Computed values

crystal	space group	theory	result
orthorhombic Sc5HfRu6	Immm, orthorhombic	r2SCAN	states at the Fermi level per eV per atom of its element (Sc 3d) 0.42; states at the Fermi level per eV per atom of its element (Hf 5d) 0.46; states at the Fermi level per eV per atom of its element (Ru 4d) 0.56
tetragonal ZrPdCu	I4mm, tetragonal	r2SCAN	states at the Fermi level per eV per atom of its element (Zr 4d) 0.76; states at the Fermi level per eV per atom of its element (Pd 4d) 0.14; states at the Fermi level per eV per atom of its element (Cu 3d) 0.054
orthorhombic Ti11Rh9Pt4	Cmmm, orthorhombic	r2SCAN	states at the Fermi level per eV per atom of its element (Ti 3d) 0.66; states at the Fermi level per eV per atom of its element (Rh 4d) 0.22; states at the Fermi level per eV per atom of its element (Pt 5d) 0.18
tetragonal Y2Zn4GaAl3	P-4m2, tetragonal	r2SCAN	states at the Fermi level per eV per atom of its element (Y 4d) 0.49; states at the Fermi level per eV per atom of its element (Zn 3d) 0.010; states at the Fermi level per eV per atom of its element (Ga 4s) 0.020; states at the Fermi level per eV per atom of its element (Ga 4p) 0.17; states at the Fermi level per eV per atom of its element (Al 3p) 0.23
hexagonal BaAuSb	P-6m2, hexagonal	r2SCAN+rVV10	states at the Fermi level per eV per atom of its element (Ba 5d) 0.19; states at the Fermi level per eV per atom of its element (Au 5d) 0.010; states at the Fermi level per eV per atom of its element (Sb 5s) 0.004; states at the Fermi level per eV per atom of its element (Sb 5p) 0.059
tetragonal Rh3IrZn2	P4/mmm, tetragonal	r2SCAN	states at the Fermi level per eV per atom of its element (Rh 4d) 1.00; states at the Fermi level per eV per atom of its element (Ir 5d) 1.31; states at the Fermi level per eV per atom of its element (Zn 3d) 0.022
tetragonal HfTaSn	I4/mmm, tetragonal	r2SCAN	states at the Fermi level per eV per atom of its element (Hf 5d) 0.59; states at the Fermi level per eV per atom of its element (Ta 5d) 0.51; states at the Fermi level per eV per atom of its element (Sn 5s) 0.004; states at the Fermi level per eV per atom of its element (Sn 5p) 0.12
orthorhombic Ta3FeB7	Cmcm, orthorhombic	r2SCAN	states at the Fermi level per eV per atom of its element (Ta 5d) 0.35; states at the Fermi level per eV per atom of its element (Fe 3d) 0.77; states at the Fermi level per eV per atom of its element (B 2p) 0.081
tetragonal La2Pd3ZnSb4	P-4m2, tetragonal	r2SCAN	states at the Fermi level per eV per atom of its element (La 5d) 0.28; states at the Fermi level per eV per atom of its element (La 4f) 0.092; states at the Fermi level per eV per atom of its element (Pd 4d) 0.18; states at the Fermi level per eV per atom of its element (Zn 3d) 0.008; states at the Fermi level per eV per atom of its element (Sb 5s) 0.037; states at the Fermi level per eV per atom of its element (Sb 5p) 0.26
tetragonal BaYTl2	P4/mmm, tetragonal	r2SCAN	states at the Fermi level per eV per atom of its element (Ba 5d) 0.46; states at the Fermi level per eV per atom of its element (Y 4d) 0.91; states at the Fermi level per eV per atom of its element (Tl 6s) 0.050; states at the Fermi level per eV per atom of its element (Tl 6p) 0.44
hexagonal Ti4GeN2S	P-6m2, hexagonal	r2SCAN	states at the Fermi level per eV per atom of its element (Ti 3d) 0.96; states at the Fermi level per eV per atom of its element (Ge 4s) 0.020; states at the Fermi level per eV per atom of its element (Ge 4p) 0.28; states at the Fermi level per eV per atom of its element (N 2p) 0.059; states at the Fermi level per eV per atom of its element (S 3p) 0.084
monoclinic Pd8Ge2Bi	C2/m, monoclinic	r2SCAN	states at the Fermi level per eV per atom of its element (Pd 4d) 0.27; states at the Fermi level per eV per atom of its element (Ge 4s) 0.081; states at the Fermi level per eV per atom of its element (Ge 4p) 0.38; states at the Fermi level per eV per atom of its element (Bi 6s) 0.076; states at the Fermi level per eV per atom of its element (Bi 6p) 0.47